DFT results

Task: estimate the revPBE result for TaS [#62] (in the unit cell of VS).
Answer: density of states within about 0.4 eV of the Fermi level 0.468 states/eV per atom

Task: estimate the GGA-PBEsol result for Lu2ScCd9 [#164] (in the unit cell of Lu2ScIn9).
Answer: density of states within about 0.4 eV of the Fermi level 0.739 states/eV per atom

Q: What does LDA give for Ti2MoAlC2 [#186]?
A: The density of states within about 0.4 eV of the Fermi level is 0.353 states/eV per atom.

Task: estimate the LAK result for Nb3Si [#82] (under biaxial strain of -2.25% in the (001) plane).
Answer: density of states within about 0.4 eV of the Fermi level 0.622 states/eV per atom

Task: estimate the LDA result for In2CO [#227] (remark: doubtful).
Answer: density of states within about 0.4 eV of the Fermi level 0.239 states/eV per atom

Task: estimate the GGA-PBEsol result for HfTi5N6 [#187].
Answer: density of states within about 0.4 eV of the Fermi level 0.352 states/eV per atom

Q: What does PBE+D3(BJ) give for TaPt3S2Se6 [#6] (remark: doubtful)?
A: The density of states within about 0.4 eV of the Fermi level is 0.256 states/eV per atom.

Q: What does GGA-PBE give for D88 Mo5Si3 (uniaxial strain ε = -3% along [0001])?
A: The density of states within about 0.4 eV of the Fermi level is 0.796 states/eV per atom, the energy relative to the unstrained cell is 14.85 meV/atom and the uniaxial stress, positive in tension is -10.75 GPa.